At the ωB97X-D3(BJ) level, the reactant complex of the gas-phase oxygen transfer Rh(acac)(CO) + N2O → RhO(acac)(CO) + N2 (singlet; acac: acetylacetonate) shows a scissile N–O bond distance of 1.18 angstrom, a bond order (Mayer) of the N–O bond broken on going from reactants to products of 1.84, a r_Rh–O (bond formed during the reaction) of 4.28 angstrom and a rhodium-oxygen bond order from Mayer analysis for the bond that the reaction forms of 0.03.

According to rev-vdW-DF2, the reaction CN* → C* + N* on Si-terminated TiSi(210) (axes b < c < a) has a C-N bond length in the transition state (breaking bond) of 1.98 angstrom, an abs(ν_imag) at the TS, rigid slab of 479 1/cm, a net Bader charge of the adsorbate at the transition state of -2.59 e and a ZPE correction to Ea,fwd of -0.06 eV.

According to PBEsol ΔSCF on r²SCAN geometries, the O-As pair (O_i–As_Ge) in alpha-Ge (at the measured lattice, charge +1, atom: As with 4 Ge at 2.44 to 2.50 Å and 1 O at 2.85 Å, part of the defect) (remark: such values missed their lab check; one k-point can split like atoms by about 0.3 eV; less sure, as charge may have moved towards the hole) has an As 3d core-level binding energy shift relative to substitutional As on the Ge site in charge state +1 of -0.13 eV.

According to HISS, an O vacancy near the interface of amorphous HfO2 on monolayer WSe2 (4.2 Å into the amorphous HfO2 from interface 2, at a site bonded to 3 Hf, Fermi level at the VBM of monolayer WSe2, against O2 molecules) (remark: one site in one model; not checked against measurements) has a formation energy, charge state +1 of 5.12 eV.

At the r²SCAN+rVV10 level, Si substituting for Se in free-standing monolayer 2H-WSe2 (remark: not checked against measurements) shows a formation energy when neutral (from diamond-structure Si and solid Se) of 3.16 eV.

At the r²SCAN-D4//ωB97X-D3(BJ) level, gaseous ScCl3(CO) (name: carbonyltrichloroscandium) (remark: not checked against measurements) shows a vertical IE of 10.61 eV, an adiabatic ionization energy (AIE) of 10.39 eV, an EA_vert of 1.36 eV, an EA_adiab of 2.14 eV and a vertical detachment energy (VDE) of the anion of 2.73 eV.

According to r²SCAN+rVV10//rev-vdW-DF2, the elementary step Al(CH3CH(CH2)CH3)3I* → Al(CH3CH(CH2)CH3)2I* + CH3CH(CH2)CH3* over the Al–Sc-terminated (111) surface of Al3Sc (remark: this method puts whole depositions too far uphill; an adsorbate has partly split) has an energy change of the surface reaction, each species adsorbed on its own of -0.71 eV.

At the DFT (r2SCAN) level, oxygen at the coincidence-lattice interface of iridium (111) with the nitrogen-terminated (111) face of TiN (one impurity atom per 1.02 nm², near-coincidence match of 16:13 surface cells, in-plane rotation 13.9°, misfit accommodated by straining TiN 0.8% and 0.8%) (remark: this method missed its lab check; an idealized interface, with no sites tried inside the TiN) shows a solute-induced change in the work of separation per solute atom in the Rice-Wang model, solute on the TiN side after fracture (negative = embrittling) of -0.48 eV and a change in work of separation per unit area, solute on the TiN fracture surface of -0.08 J/m^2.

At the hybrid DFT (HSE06) level, nitrogen substituting for oxygen in amorphous indium zinc oxide with In:Zn = 1:2 (at an O position whose bonds measured 1.95 and 1.98 Å to Zn and 2.17 and 2.28 Å to In before the defect was created) (remark: a learned potential made the glass; not checked against measurements, and a related check on crystals missed; one site in one model) shows a charge-state transition level (+/−) referenced to the VBM of 1.66 eV.

At the ωB97X-D3(BJ) level, gaseous TaF4(OSiMe3)⁺ (doublet, rearranged, cation of: tetrafluoro(trimethylsiloxo)tantalum) shows a ZPE of 3.358 eV.

According to LAK on r²SCAN geometries, Cl-doped SnO2 (P42/mnm, 3.12% of O sites substituted, 1.7×10²¹ cm⁻³) (periodic doping, neutral dopants in a C2v configuration, cell held at the pristine r2SCAN size and shape, no spin-orbit interaction) (remark: the same calculation in HSE06 missed its lab check; another form is close in energy, and other methods may prefer it) has a c-axis electron conductivity mass of the pristine host under equivalent rigid-band n-type doping of 0.397 m0 and an in-plane (⊥ c) electron optical mass for the rigid-band host at equal carrier concentration of 0.489 m0.

At the DFT (r2SCAN) level, polar orthorhombic (Pca21) HfO2 with Sn on 3.12% of the cation sites (no applied stress, one quasirandom Hf31SnO64 supercell, single-domain homogeneous reversal, Pbcm-mediated, O crossing from one side of the cation planes to the other) (remark: not checked against measurements) shows a polarization switching barrier of 181.4 meV per formula unit, an energy difference between the reversed and initial states at fixed dopant positions of 0.1 meV per formula unit and a half of the polarisation reversal 2P_s along the c-axis of 70.2 μC cm⁻².

At the PBE0-D3(BJ)//ωB97X-D3(BJ) level, the gas-phase DI process e⁻ + SiCl(OH)2 → 2e⁻ + SiCl(OH)⁺ + OH (remark: not checked against measurements) shows a minimum energy thermochemically required for the reaction at 0 K of 12.74 eV.

At the r²SCAN+rVV10//rev-vdW-DF2 level, the bond scission of adsorbed CH3CH2CH2CH3 that gives CH3CH2CH2CH2* and H* on cobalt (0001) (remark: not checked against measurements) shows an energy change of the surface reaction, each species adsorbed on its own of -0.23 eV.

According to HISS, an O vacancy near the interface of amorphous HfO2 on amorphous InGaZn4O7 (5.5 Å into the amorphous HfO2 from interface 2, total charge +2, reaction: H in the O vacancy + H on a nearby anion → the vacancy + H2) (remark: one path at one site in one model; the H2 is bound to the site; the reactants have a lower arrangement; not checked against measurements) has a reaction energy of 1.47 eV.

According to rev-vdW-DF2, splitting of CH2OH* into co-products CH2* and OH* on the (111) face of iridium (remark: not checked against measurements) has an energy change of the surface reaction, each species adsorbed on its own of 0.11 eV.

According to a collision-limit estimate on ωB97M-V//PBE0-D3(BJ), the gas-phase reaction BH2(OtBu) → BH2 + OtBu (remark: not checked against measurements) has an upper limit of log10 k∞ (k∞ in s⁻¹) at 200 °C of -46.3, an upper limit of log10 k∞ (k∞ in s⁻¹) at 300 °C of -34.9 and an upper limit of log10 k∞ (k∞ in s⁻¹) at 400 °C of -26.9.

At the HISS level, O interstitial close to the Si(001)/Si4O5N2 interface (1.0 Å into the Si from interface 2, bonded to 2 Si at charge 0, Fermi level at the VBM of Si, against O2 molecules) (remark: one site in one model; not checked against measurements) shows a formation energy, charge state 0 of -4.33 eV.

At the rev-vdW-DF2 level, the cyclic surface species cyclo[CH2CH2CH2CHCH2CH2CHCH] on the mixed aluminum/iridium-terminated IrAl(110) face (remark: this method missed its lab check) shows an energy of formation from CH4(g) and H2(g) of 6.29 eV.

According to DFT (r2SCAN), Co in an interstitial position in sinoite (Si2ON2) (remark: this charge state isn't settled) has a cobalt Bader net charge at a total defect charge of -1 of -0.42 e.

At the harmonic transition-state theory on RPBE//rev-vdW-DF2 level, the bond scission of adsorbed CH2CH that gives C2H2* and H* on molybdenum (321) shows a log₁₀ of the forward rate constant kf (s⁻¹) at 200 °C of 12.7, a log₁₀ of the forward rate constant kf (s⁻¹) at 300 °C of 12.8, a log₁₀ of the forward rate constant kf (s⁻¹) at 400 °C of 12.9 and a lg(k_rev/s⁻¹) at 300 °C, site-normalised, unit coverages of 2.2.

According to r²SCAN+rVV10, the removal of one surface atom as ZnF2(g) on (0001)-oriented fluorinated wurtzite ZnO with 5.6 × 10¹⁴ bridging F/cm², after replacement of 1.8 × 10¹⁴ O/cm² with 2 F per O atom (1.08 nm² supercell) (remark: not checked against measurements; a rebuilt layer, which a real surface needn't reach; an upper bound; the polar slab has an unscreened field) has a removal energy at the easiest site found, with any ligands taken from the surface of 4.28 eV.

According to a collision-limit estimate on PBE0-D3(BJ), the gas-phase reaction Ni(C2H4)(CO)3 → Ni(C2H4)(CO)2 + CO (remark: not checked against measurements) has an upper limit of log10 k∞ (k∞ in s⁻¹) at 200 °C of 9.7, an upper limit of log10 k∞ (k∞ in s⁻¹) at 300 °C of 11.0 and an upper limit of log10 k∞ (k∞ in s⁻¹) at 400 °C of 12.0.

At the DFT (r2SCAN) level, an O atom (bonded to 2 In and 1 Ga; 2.68 Å from the defect) at interstitial H (charge -1; as H on metal; nearest metals In at 1.8 Å, In at 2.2 Å, Ga at 2.3 Å, In at 2.6 Å and Ga at 3.5 Å) in amorphous oxide of In and Ga in the atomic ratio 2:1 (remark: not checked against measurements; a learned potential made the glass; usually not the lowest form at this charge; without the cell's charged background, about 0.2 eV higher per unit of positive charge; with the core hole its sign may differ) shows an initial-state O 1s core-level binding energy shift relative to the O average in the defect-free film of -0.26 eV and a ΔEB(O 1s, initial state) with respect to the same site in the defect-free cell of -0.35 eV.